Simulation summary

Formula	Space group	Method	Lowest optical phonon at the zone centre (negative if imaginary) [cm⁻¹]	Onset of strong absorption (10 per μm) [eV]	Reflectance at 589 nm [%]	Refractive index at 589 nm	Extinction coefficient at 589 nm	Refractive index at 193 nm
FrLiHgS2	No. 119	DFT-PBEsol	40.72	2.366	23.37	2.837	0.295	2.225